First-principles data

Calculations on bromine at an interstitial site (Brᵢ) in Ta₂N (ditantalum nitride) (P3̄1m) (energetically preferred site, Br surrounded by 6 Ta and 3 N, off-site Ta/N host atoms) with r2SCAN meta-GGA (remark: rough, from a coarse k-mesh) yield a relaxation volume of 20.9 Å³.
Calculations on an Al atom (bonded to 5 O at 1.81 to 1.95 Å; bonded to the added O; 3.0 Å into the amorphous Al2O3 from the electrode's outer plane) at interstitial O (1.3 Å outside the electrode's outer plane) in a stack of amorphous Al₂O₃ sandwiched between W(110) electrodes with 6.2 additional O atoms/nm² with r2SCAN ΔSCF (remark: atoms' shifts narrowly missed their lab check; one small model of the interface; the stack has a lower, rebuilt form; the frozen core made Al's shifts 12% off in test molecules) yield an Al 2p core-level shift relative to the same atom in the defect-free structure of 0.39 eV.
With r2SCAN meta-GGA, we obtain for an In atom (bonded to 6 O at 2.10 to 2.47 Å) in amorphous In-Ga oxide (In:Ga = 1:2) (defect-free, quenched sample 5) (remark: such values missed their lab check, which had only other elements; a learned potential made the glass) a ¹¹⁵In quadrupolar coupling constant C_Q of -228 MHz and a quadrupolar asymmetry of 0.17.
Calculations on vacancy-compensated C-doped HfO₂ in the antipolar Pbca phase (anion sites 1.56% C, O sites 1.56% vacant) (Hf₃₂CO₆₂ supercell, zero stress) with DFT (PBEsol) (remark: not checked against measurements) yield a calculated E_gap (counting any defect levels) of 2.30 eV.
With transition-state theory on r2SCAN+rVV10, we obtain for a single adatom of Ag at a step of type A (square microfacet) on Al(111) (remark: this method missed its lab check on barriers; the prefactor is assumed, and may be tenfold off; only a scale, as the barrier is under 3 kT) a kex,down per path (T = 25 °C) of 2.7e+11 s⁻¹, a kex,down per path (T = 100 °C) of 3.8e+11 s⁻¹, a kex,down per path (T = 250 °C) of 5.5e+11 s⁻¹ and a kex,down per path (T = 400 °C) of 6.7e+11 s⁻¹.
Calculations on gold at an interstitial site (Auᵢ) in stibnite antimony trisulfide with r2SCAN+rVV10 with HSE06 band edges (remark: a lower state may be missing; spin-orbit coupling matters here, and is left out; less sure for a partly filled d or f shell; a charge may not be stable) yield an ε(+3/+1) − Ev of 0.22 eV and an Ec − ε(+3/+1) of 1.61 eV.
Calculations on the reaction H2* → 2 H* on Si-terminated TaSi2(10-12) precovered with 11.8 Si per nm² (1.53 nm² cell) with rev-vdW-DF2 (remark: this method missed its lab check on clean surfaces' barriers) yield an intrinsic activation energy of the surface step, from the adsorbed reactant of 0.61 eV, a reverse barrier referenced to the products adsorbed separately of 1.71 eV and a transition-state energy relative to the gas-phase reactant of 0.54 eV.
Calculations on Hf on Al's site next to Si on Al's site in θ-Al2O3 (C2/m) (charge +1, spin 1/2, on the Al site with 4 O at a mean 1.77 Å and the Al site with 6 O at a mean 1.93 Å, about Cs symmetry, nucleus: O with 1 Si at 1.63 Å and 2 Al at 1.97 Å, 3.4 Å from the atom with the most spin) with HSE06 hybrid DFT (remark: this charge is never the stable one) yield a Np↑ − Np↓ in the atom's PAW sphere of 0.008 electrons.